Simulation summary

Sc11Rh4Al9 (Cmmm); phonons alone in r2SCAN, at 300 K; electron λ$_{mfp}$ (300 K, r2SCAN): 6.2 nm
Y2Zn17 (R-3m); phonons alone in r2SCAN, at 300 K; electron λ$_{mfp}$ (300 K, r2SCAN): 12.4 nm